Formula	Symmetry	System	Method	Calculated band gap [eV]
scheelite-type BaWO4	I41/a	+3.6% shear strain between [110] and [001]	PBE0+SOC	7.15